Computed values

compound; system; theory; remark; result
amorphous SiO2 with 4.1 OH per 100 Å² of surface; tris(tert-butoxy)(hydroxy)silane adsorbed, in-plane cell area 1.45 nm²; rev-vdW-DF2//r2SCAN+rVV10; "not checked against measurements; one patch of a glass that a learned potential made; the slab has a lower form"; E_ads of the molecule (negative = bound) -1.44 eV
bilayer of WSSe (S-W-Se from the bottom) in AbA AcA stacking; atomic planes listed from the bottom, A/B/C for anions and a/b/c for cations; rev-vdW-DF2; not checked against measurements; potential step (top vacuum minus bottom vacuum) 1397.7 mV
bare Cu(111); "N atom (in C2H6N; bonded to 2 C, and to 2 Cu of the surface) of the adsorbed product of the step Ti(NMe2)4 → Ti(NMe2)3* + NMe2*, coverage 1.14 per nm²"; PBEsol ΔSCF on r2SCAN+rVV10 geometries; "not checked against measurements; the product may have lower forms"; N 1s BE shift vs. N bonded to 2 C and Ti in Ti(NMe2)4(g) (adsorbate-free surface WF added) -0.12 eV
β-Ga2O3:H (C2/m) with [H] = 3.2×10²¹ cm⁻³ (5.56% of the O sites); ordered array of neutral impurities, 3 nearest-neighbor Ga of which 1 tetrahedral, pure host's r2SCAN lattice, local symmetry C_s, spin-orbit coupling neglected; LAK on r2SCAN geometries; "not checked against measurements; another form is close in energy, and other methods may prefer it; its carriers are neither clearly free nor bound"; calculated energy gap change due to doping, between the band edges of host character 0.505 eV